{"compound": "Ge2Sc2Se5", "space_group": "No. 164", "method": "HSE06", "calculated smallest direct gap [eV]": 1.197}
{"compound": "CrMo3N4", "space_group": "No. 164", "system": "[1-100] axis strained uniaxially by +1.6%", "method": "r2SCAN", "calculated band gap [eV]": 0.00}
{"compound": "HfTiS6", "system": "sheet, -1% biaxial strain in its plane", "method": "PBE", "remark": "doubtful", "electron affinity [eV]": 5.20}
{"compound": "MgO2Sn", "space_group": "No. 99", "system": "at 6 GPa", "method": "r²SCAN+D3(BJ)", "volume [Å³ per atom]": 14.8}